DFT results

r2SCAN+rVV10 gives tetragonal Ba3Cl2O5Sc2 (space group I4/mmm) a formation enthalpy of -3.45 eV atom⁻¹.

r2SCAN+D4 predicts that cubic Bi2CdS4 (space group Fd-3m) has a formation enthalpy of -0.52 eV atom⁻¹.

r2SCAN predicts that rhombohedral Cl3LiPb (space group R3c) has a formation enthalpy of -1.64 eV atom⁻¹.

r2SCAN gives NaBiSe2 (space group C2/c) a formation enthalpy of -0.83 eV atom⁻¹.

r2SCAN predicts that monoclinic Ge2Li2O5 (space group C2/m) has a formation enthalpy of -1.96 eV atom⁻¹.

r2SCAN gives Y4MgRh6Ge6 (space group Im-3m) a formation enthalpy of -0.96 eV atom⁻¹.

r2SCAN+rVV10 predicts that orthorhombic Au2GeSe4Sr (space group I222) has a formation enthalpy of -0.71 eV atom⁻¹.

r2SCAN predicts that hexagonal BBeSc (space group P63/mmc) has a formation enthalpy of -0.40 eV atom⁻¹.